Pb2CGe in R3m, (11-20) surface, film 8.2 angstroms in thickness by PBE (remark: doubtful: the cells may differ in a second way, such as a distortion that only some of them made, so their differences needn't come from the stated change) → surface energy 0.05 J/m²
fluorite-type nickel disilicide, (1 1 1) surface, film 9.4 angstroms in thickness by PBE (remark: doubtful: it includes the strain energy of another functional's geometry) → surface energy 1.09 J/m²
4H-silver in P6_3/mmc, (0001) surface, film 7.2 angstroms in thickness by RPBE → surface energy 0.53 J/m² [experiment: Ag (Fm-3m): mean surface energy 1.14 J/m² (crystal-vapour)]
rutile molybdenum dioxide, (1 0 0) surface, film 4.7 angstroms in thickness by MACE-MPA-0 (machine-learned potential) → surface energy 1.18 J/m²
TiZrSi4 in F222, (1 1 0) surface, film 6.4 angstroms in thickness by PBEsol → surface energy 2.25 J/m²
HfZrC2 in R-3m, (11-20) surface, 6.6 Å film by PBEsol → surface energy 3.62 J/m²
wurtzite zinc selenide, (10-10) surface, film 3.4 angstroms in thickness by PBE (remark: doubtful: it includes the strain energy of another functional's geometry) → surface energy 0.20 J/m² [experiment: ZnSe (F-43m): surface energy 0.6 J/m² ((110) face, fracture energy, fracture experiments)]
IrSbS in Pmn2_1, (1 0 0) surface, film 9.6 angstroms in thickness by PET-OMAD-S (machine-learned potential) → surface energy 1.45 J/m²
ReMo4 in C2/m, (1 0 0) surface, film 19.1 angstroms in thickness by MACE-MPA-0 (machine-learned potential) → surface energy 2.96 J/m²
tetragonal scheelite bismuth vanadate in I4_1/a, (0 0 1) surface, film 11.6 angstroms in thickness by LDA (remark: doubtful: it includes the strain energy of another functional's geometry) → surface energy 0.58 J/m²
ZrNbP in Pnma, (001) surface, 4.1 Å film by SevenNet-0 (machine-learned potential) → surface energy 1.98 J/m²
Al2Sc2YN5 in C2/m, (1 0 0) surface, film 4.6 angstroms in thickness by PET-MAD-S 1.6+D3(BJ) (machine-learned potential) → surface energy 3.47 J/m²
monoclinic hafnium oxide in P2_1/c, (0 1 0) surface, film 5.2 angstroms in thickness by revPBE (remark: doubtful: it includes the strain energy of another functional's geometry) → surface energy 2.35 J/m²
Cd2AsCl in R3m, (11-20) surface, film 6.6 angstroms in thickness by PBEsol → surface energy 0.19 J/m²
Na3HF2 in C2/m, (001) surface, 12.7 Å film by SevenNet-l3i5 (machine-learned potential) → surface energy 0.40 J/m²
MoTaN2 in P-3m1, (10-10) surface, film 7.5 angstroms in thickness by PBEsol → surface energy 2.35 J/m²
PbCdSSe in R3m, (11-20) surface, 10.4 Å film by PBE (remark: doubtful: it includes the strain energy of another functional's geometry) → surface energy 0.21 J/m²
Fe2CoNiB2 in Fmm2, (110) surface, 7.1 Å film by r2SCAN (remark: doubtful: it includes the strain energy of another functional's geometry) → surface energy 2.44 J/m²
Rh2GeSi in Pmn2_1, (1 0 0) surface, film 9.6 angstroms in thickness by PBE → surface energy 1.49 J/m²
galena (PbS) in Fm-3m, (001) surface, 11.8 Å film by r2SCAN → surface energy 0.17 J/m²
WIrO4 in Cmmm, (100) surface, 6.6 Å film by PET-MAD-S 1.6 (machine-learned potential) → surface energy 1.85 J/m²
bismuth phosphate in Cmcm, (0 0 1) surface, film 10.8 angstroms in thickness by MS2 (remark: doubtful: it includes the strain energy of another functional's geometry) → surface energy 0.39 J/m²
CaCO in I4mm, (1 0 0) surface, film 9.0 angstroms in thickness by PBE+D3 (remark: doubtful: it includes the strain energy of another functional's geometry) → surface energy 0.65 J/m²
D022 Pd3Nb in I4/mmm, (1 0 0) surface, film 7.8 angstroms in thickness by PBE (remark: doubtful: it includes the strain energy of another functional's geometry) → surface energy 2.02 J/m²